According to r²SCAN+rVV10, an ultrathin sheet of BSe has an ionization potential of 5.9 eV.